[DFT (PBEsol)] Ruddlesden-Popper Sr2FeO4: room-temperature resistivity = 62.0 uOhm cm
[r2SCAN meta-GGA] Ca4GeS5 (I4, no. 79) (remark: signs depend on the cell's orientation): ionic contribution to the electro-optic coefficient r33 = -5.94 pm/V, ionic contribution to the electro-optic coefficient r51 = -7.35 pm/V, ionic contribution to the electro-optic coefficient r41 = 1.35 pm/V, ionic contribution to the electro-optic coefficient r13 = -0.56 pm/V
[r2SCAN meta-GGA] SrO3 (Aea2, no. 41) (remark: signs depend on the cell's orientation): d33 coefficient for second-harmonic generation = -3.45 pm/V, d32 coefficient for second-harmonic generation = 1.69 pm/V, d31 coefficient for second-harmonic generation = 0.55 pm/V
[r²SCAN+rVV10] Cs2SnAs2 (Ibam, no. 72) (remark: without LO-TO splitting): highest optical phonon frequency at Γ = 232 1/cm